La$_{2}$PdZn$_{4}$Ge$_{3}$ [P$\bar{4}$m2] by r2SCAN => DOS(E$_{F}$) 0.37 per eV per atom